Computed values

Neutral Pt(Y) in YRhPt2 (space group P4/mmm, no. 123) (relative to the pure elements, supercell of 32 atoms) was studied in r2SCAN, where its formation energy equals 3.79 eV.
RbNaAgSb (space group P2_1/m, no. 11) was studied in MS-PBEl, where its calculated max. energy gap near E_F equals 0.803 eV and its calculated highest occupied to lowest unoccupied eigenvalue gap equals 0.803 eV.